Computed values

crystal; space group; case; theory; result
Fe9Co2Ni; No. 123; -; DFT-PBEsol; "density of states within about 0.4 eV of the Fermi level 0.845 states/eV per atom; spin polarisation near the Fermi level -21.97 %; largest spin moment on one atom 2.556 μB; magnetocrystalline anisotropy (positive for an easy axis) -0.018 meV/atom; magnetocrystalline anisotropy per volume (positive for an easy axis) -0.260 MJ/m³; orbital moment of the most magnetic element 0.048 μB"
TaGe2; Pnma; +0.5% uniaxial strain along [100]; DFT-r2SCAN; "density of states within about 0.4 eV of the Fermi level 0.429 states/eV per atom; energy relative to the unstrained cell 0.258 meV/atom; uniaxial stress, positive in tension 1.119 GPa"
Pt3Ni4Ge4; No. 156; +2.4% uniaxial strain along [0001], other dimensions held; DFT-r2SCAN; "density of states within about 0.4 eV of the Fermi level 0.417 states/eV per atom; energy relative to the unstrained cell 4.011 meV/atom; uniaxial stress, positive in tension 3.770 GPa"
Ni2GaS3; Cc; -; DFT-r2SCAN; density of states within about 0.4 eV of the Fermi level 0.773 states/eV per atom
Hf2Te; No. 12; -; MS-PBEl; density of states within about 0.4 eV of the Fermi level 0.720 states/eV per atom
CaAs; No. 189; -; vdW-DF-C09; density of states within about 0.4 eV of the Fermi level 0.121 states/eV per atom
Sn; No. 63; -1.5% biaxial strain in the (001) plane; DFT-PBEsol; "density of states within about 0.4 eV of the Fermi level 0.095 states/eV per atom; energy relative to the unstrained cell 4.252 meV/atom; mean in-plane stress, positive in tension -1.229 GPa"
Li14MnCuO9; No. 143; +2% biaxial strain in the (0001) plane; DFT-PBEsol; "density of states within about 0.4 eV of the Fermi level 0.392 states/eV per atom; spin polarisation near the Fermi level 53.00 %; largest spin moment on one atom 3.250 μB; energy relative to the unstrained cell 2.996 meV/atom; mean in-plane stress, positive in tension 2.784 GPa"
Fe3Pd2Ni; No. 74; -0.8% biaxial strain in the (001) plane; DFT-PBEsol; "density of states within about 0.4 eV of the Fermi level 0.733 states/eV per atom; spin polarisation near the Fermi level -51.46 %; largest spin moment on one atom 2.883 μB; energy relative to the unstrained cell 1.194 meV/atom; mean in-plane stress, positive in tension -2.003 GPa"
NbVB2; No. 38; -; rVV10; density of states within about 0.4 eV of the Fermi level 0.305 states/eV per atom
Ba2MnPtN; No. 123; at 4 GPa; DFT-PBEsol; density of states within about 0.4 eV of the Fermi level 0.547 states/eV per atom
Ba8Cu3Pd3Zn2; No. 1; -; DFT-HSE06; density of states within about 0.4 eV of the Fermi level 0.584 states/eV per atom